Simulation summary

- ZnCu2GeSe3Te in #8: DFT-PBEsol calculated VBM–CBM gap 0.0 eV
- ScMg2N in #166: PET-OMat-S (machine-learned potential) Voigt–Reuss–Hill shear modulus 27.77 GPa, modulus of elasticity (Hill average) 72.21 GPa, elastic tensor component C11 148.3 GPa, elastic tensor component C12 38.83 GPa, elastic tensor component C13 28.14 GPa, elastic tensor component C33 81.20 GPa
- V2MoGe2 in P4/mbm: vdW-DF3-opt1 N(E) within ~0.2 eV of EF 0.921 states/eV per atom
- GaAl2ZnLa in #107: DFT-HSE06 N(E) within ~0.2 eV of EF 0.171 states/eV per atom
- InB4PSb4 in I-4: GW (G0W0 from HSE06) calculated VBM–CBM gap 1.3 eV
- CoCuC4N4Se4 in #82: HISS magnetic moment 0.3 μB per atom
- PdCuSn6 in R-3: DFT-r2SCAN N(E) within ~0.2 eV of EF 0.389 states/eV per atom
- DyKO2 in #166: DFT-PBEsol volume per atom 16 Å³ per atom
- Cs3H2F in #139: PBE0 photon energy at which the absorption coefficient reaches 10 μm⁻¹ 4.544 eV, reflectance at 589 nm 5.720 %, optical constant n at 589 nm 1.629, extinction coefficient at 589 nm 0.000, optical constant n at 193 nm 1.743, extinction coefficient at 193 nm 0.263
- ordered Sn0.5Ge0.5S0.5Se0.5 in #10: MACE-MPA-0 (machine-learned potential) volume per atom 24 Å³ per atom
- Si2C3 in #160, pressurized to 6 GPa: rev-vdW-DF2 N(E) within ~0.2 eV of EF 0.142 states/eV per atom
- Au2Ca2STeF2 in #99: vdW-DF3-opt1 (remark: without LO-TO splitting) highest optical phonon frequency at Γ 314 cm-1